Simulation summary

Within vdW-DF2, V3PdCu [I4mm, #107] (remark: doubtful: it includes the strain energy of another functional's geometry) is found to have an enthalpy of formation of -0.04 eV per atom.
ReCo2Si [Fm-3m, #225] was studied in SevenNet-0 (machine-learned potential), where its enthalpy of formation equals -0.13 eV per atom.
ZrNi3Ge4 [Pm, #6] was studied in optPBE-vdW, where its N(E) within ~0.2 eV of EF equals 0.472 states/eV per atom.
CdCoSe2 [P-4m2, #115] was studied in rVV10 (remark: not the ground state), where its calculated E_gap equals 0.00 eV.